Calculated properties

According to r²SCAN, Mg₂GaSbN₄ [Pc, #7] has a hydrostatic piezoelectric strain constant of 0.8 pC/N, a largest shear piezoelectric strain constant of 9.5 pC/N and a k²_max (thickness-shear mode) of 8.1 %.
According to AMSET without the carriers' screening of phonons (r2SCAN's bands fitted to HSE06's, with spin-orbit coupling), CaZn₂Te₃ [Cc, #9] has a relative contribution of polar optical phonons to electron scattering in the pure crystal at 900 K of 91 %, an AMSET n-type PF_best/PF_worst at 900 K and the optimal doping for the best axis of 13.3, a (S²σ)_max along the best-performing axis (n-type, T = 900 K, AMSET) of 7.5 μW/(cm K²), a σ (AMSET, ne = 10¹⁹ cm⁻³, T = 900 K) of 63 S/cm and an electron mobility at n = 10¹⁹ cm⁻³ and 900 K (AMSET) of 39 cm²/(V s).
According to r2SCAN+rVV10, BiTeI [P3m1] has a G of 12 GPa and a Young's modulus E of 30 GPa.
At the r²SCAN level, the MoOF₃ (100) surface [P2₁/c, #14] shows an ionization energy of 6.85 eV.